First-principles data

Cr4AlN3 [P6_3/mmc] was studied in MACE-MPA-0 (machine-learned potential), where its V/N equals 9.6 A^3/atom.

Y3P2Bi [P-3m1] (under 1 GPa pressure) was studied in r2SCAN meta-GGA, where its V/N equals 25.1 A^3/atom.

Within DFT (PBEsol), Au2AlBO4 [I-4] is found to have a V/N of 11.1 A^3/atom.

BaBi [P6_3/mmc] was studied in MACE-MPA-0 (machine-learned potential), where its V/N equals 46.2 A^3/atom.